Computed values

* thermal ALD of NiSi on Ni/Si-terminated NiSi(111) using NiCl2(tmeda) followed by SiH3CH3, doses: 10 Pa for 2 s then 100 Pa for 10 s, with 5 s purges, tmeda: tetramethylethylenediamine: a mean-field microkinetic model on optB88-vdW//rev-vdW-DF2 (worse than guessing on published processes) (remark: this model missed its lab check; growth from the precursor alone may be false; the model has no sink for the precursor's carbon, so any that stays limits growth; some by-products' volatility is assumed; self-limited growth, off the film's composition, with solid C favoured; the amount may depend on the film's assumed reach) net Ni atom uptake per ALD cycle at 400 °C 19 atoms/nm², net Si atom uptake per ALD cycle at 400 °C 38 atoms/nm²
* AB-type thermal ALD of Ni2Si (A = Ni(CH2CHCH2)2, B = SiH3Cl) on the Ni-terminated δ-Ni2Si(100) surface in the b < a < c cell setting, doses: 10 Pa for 2 s then 100 Pa for 10 s, with 5 s purges: a mean-field microkinetic model on RPBE//rev-vdW-DF2 (worse than guessing on published processes) (remark: this model missed its lab check; growth from the precursor alone may be false; the precursor already loosens a ligand as it lands; the model has no sink for the precursor's carbon, so any that stays limits growth; saturation is unsure, as dense layers rebuild the surface; unlimited, CVD-like growth from an endless supply of gas, off the film's composition, with solid C favoured) net Ni atom uptake per ALD cycle at 400 °C 40 atoms/nm², net Si atom uptake per ALD cycle at 400 °C 81 atoms/nm²
* thermal ALD of NiSi2 on Si-terminated NiSi2(111) from NiCp(NO), then SiCl4, then H2, doses: 10 Pa for 2 s then 100 Pa for 10 s then 100 Pa for 10 s, with 5 s purges: a mean-field microkinetic model on rev-vdW-DF2 (worse than guessing on published processes) (remark: this model missed its lab check; growth from the precursor alone may be false; the model has no sink for the precursor's carbon, so any that stays limits growth; some by-products' volatility is assumed; saturation is unsure, as dense layers rebuild the surface; no growth of NiSi2, with solid Si3N4 favoured; that may be false, as this functional puts deposition too far uphill; not yet steady) net Ni atom uptake per ALD cycle at 200 °C 0.010 atoms/nm², net Si atom uptake per ALD cycle at 200 °C 0.0066 atoms/nm²